TASK predicts that Si occupying one C site near the interface between (11-20)-oriented 4H-SiC and its SiO2 overlayer (on the 4H-SiC side, 2.0 Å from interface 2, site with 4 Si nearest neighbors) (remark: one site in one model; includes a wider rearrangement of the stack; not converged with the cell's size; its depth differs with its charge; the same calculation in HSE06 missed its lab check) has a thermodynamic transition level ε(+2/0) relative to the 4H-SiC valence band maximum of 0.41 eV.